Computed values

1. cubic FeSiAs (F-43m): r2SCAN volume 14 Å³/atom
2. tetragonal FeCoB2 (I-4m2): LDA volume 8 Å³/atom
3. orthorhombic Hf3SiO8 (Immm), -1.5% biaxial strain in the (100) plane: LAK volume 11 Å³/atom
4. orthorhombic Ag2CuSn (Pmn2_1): PBEsol volume 17 Å³/atom